Computed values

DFT (LDA) gives HfNbW2C3 in R3m a density of states within about 0.4 eV of the Fermi level of 0.293 states/eV per atom.

DFT (r2SCAN) predicts that V_Zr⁰ in D019 Ni3Zr (supercell of 24 atoms) has a density of states within about 0.4 eV of the Fermi level of 1.091 states/eV per atom.

vdW-DF-cx gives a two-dimensional crystal of CrSiTe3 in R-3 (2 layers thick) an electron affinity of 4.50 eV.

HSE03 predicts that a two-dimensional crystal of AsB in P63/mmc (2 layers thick) has a computed band gap of 0.50 eV. When bulk AsB (zincblende, F-43m) is measured, the band gap is 1.82 eV.

DFT-PBE predicts that the (100) surface plane of Se4TaV in Cmmm (thickness t = 8.7 Å) has a mean distance to the nearest neighbour of 2.453 Å, a distance between the film's outermost nuclei of 8.176 Å and a shortest distance between two atoms of 2.385 Å.

MACE-MPA-0 (machine-learned potential) predicts that AgCo5Pd in P21/m has a formation energy of 0.19 eV per atom.

DFT-PBE predicts that the (11-20) surface of InAlSb2 in R3m (9.0 Å film) has an ionization energy of 4.72 eV.

DFT (r2SCAN) predicts that V_Si⁰ in Si2Th in I41/amd (supercell of 30 atoms) has a mean outward shift of the defect site's first shell of neighbours of -0.151 Å and a largest shift of a host atom of 0.166 Å.

PET-MAD-S 1.6 (machine-learned potential) predicts that Bi2I2SSe in Pmc21 has a shear modulus (Hill average) of 6.28 GPa, a Young's modulus (Hill average) of 16.15 GPa, a highest zone-centre vibration of the computed cell of 283.5 cm⁻¹, a Poisson's ratio (Hill average) of 0.286, a longitudinal speed of sound in a polycrystal of 1.810 km/s and a transverse speed of sound in a polycrystal of 0.991 km/s.

DFT-PBEsol gives the (001) surface plane of Ni in Fm-3m (thickness t = 8.7 Å) a mean distance to the nearest neighbour of 2.413 Å, a distance between the film's outermost nuclei of 6.824 Å and a shortest distance between two atoms of 2.404 Å.

DFT-PBE gives the (100) surface plane of Ag3PS4 in Pmn21 (thickness t = 3.8 Å) (remark: doubtful: it includes the strain energy of another functional's geometry) a surface energy of 0.33 J/m².

DFT-PBE gives As_S in sulvanite-type Cu3S4Ta in P-43m (1/16 substitution) a lattice constant a of 5.579 Å, a mean distance from the doped site to its 4 nearest neighbours of 2.468 Å and a change in volume per atom of 0.664 %.

PET-OMAD-S (machine-learned potential) predicts that Cd2HgS2Se3Zn2 in Cm has a formation energy of -0.56 eV per atom.

DFT-PBEsol gives the (100) surface plane of IrScSi3 in I4mm (thickness t = 4.1 Å) a work function of 4.70 eV.

DFT-PBE predicts that the (11-20) surface plane of Al2Cu3Ni3 in R-3m (thickness t = 6.1 Å) has a mean distance to the nearest neighbour of 2.446 Å, a distance between the film's outermost nuclei of 4.133 Å and a shortest distance between two atoms of 2.388 Å.

DFT-PBEsol gives SrPbTi2O6 in Fm-3m a formation energy of -2.84 eV per atom.